First-principles data

When Al2Cr3MoC2 (space group P3m1, No. 156) is calculated with PET-OMat-S (machine-learned potential), the bulk modulus is 171 GPa.

We ran r2SCAN on Ni2MnV (space group I4/mmm, No. 139) (remark: doubtful) and found that its bulk modulus is 170 GPa.